Simulation summary

We ran r2SCAN with HSE06 band edges on c-BN(110) covered by Mg2Au (remark: this method failed its lab check) and found that its n-SBH is 2.25 eV and its p-SBH is 3.53 eV.
When β-(AlxGa1−x)2O3 (x = 0.375)/β-(AlxGa1−x)2O3 (x = 0.25) on β-Al0.5Ga1.5O3(−201) is calculated with a dielectric-dependent hybrid + spin-orbit coupling, the conduction-band edge of β-Al0.5Ga1.5O3 above that of β-Al0.75Ga1.25O3 is -0.244 eV, the theoretical bandgap of β-Al0.75Ga1.25O3 is 5.886 eV and the theoretical bandgap of β-Al0.5Ga1.5O3 is 5.554 eV.
When the SiC(110) (F-43m)/orthorhombic LaYO3(001) heterojunction is calculated with r2SCAN+rVV10 with HSE06 band edges, the valence-band edge of SiC above that of LaYO3 is 1.87 eV and the conduction-band edge of SiC above that of LaYO3 is -2.26 eV.
When Pd(111) on HfO2(001) (tetragonal zirconia structure) is calculated with r2SCAN+rVV10 (remark: this method failed a lab check: a work of adhesion's change between two substrates), the ideal work of separation (W_sep) is 1.14 J/m², the work of adhesion (capped at twice the metal surface energy) is 1.14 J/m² and the wetting angle θ is 113 °.
We ran r2SCAN+rVV10 on the monoclinic MgV2O6(001)/rhombohedral Al2O3(01-12) interface and found that its separation work is 1.33 J/m², its minimum distance across the interface d_min is 1.81 Å and its dipole potential step across the interface is -0.80 eV.
When the orthorhombic Fe3Al2Si4(001)/orthorhombic MoO3(100) interface is calculated with r2SCAN+rVV10 (remark: this method failed a lab check: work of separation), the separation work is 2.05 J/m².
We ran r²SCAN on ZnO(0001) covered by Ag3In and found that its interfacial energy γ is 0.85 J/m².
We ran r²SCAN on Al2O3 with a crystalline V metal gate, with 4.5 interfacial O atoms per nm² (remark: a learned potential made the glass; this method failed its lab check) and found that its metal gate effective work function is 4.137 eV.
We ran r2SCAN with HSE06 band edges on ZnO(10-10) covered by InBi (remark: this method failed its lab check) and found that its n-SBH is -0.02 eV and its p-SBH is 2.52 eV.
When amorphous Ga0.6Si0.4O1.7 on 4H-SiC is calculated with r2SCAN with hybrid band edges (remark: a learned potential made the glass), the hole injection barrier is 3.354 eV.
We ran dielectric-dependent PBE0 on a B2O3 gate dielectric on InGaAs2 (remark: a learned potential made the glass; this method failed its lab check) and found that its theoretical Eg (insulator) is 10.383 eV.
When cubic TiC(100)/cubic Sc2O3(100) is calculated with r2SCAN+rVV10 with HSE06 band edges (remark: this method failed a lab check: a barrier's change between two metals on one substrate), the n-SBH is 3.05 eV and the p-SBH is 2.64 eV.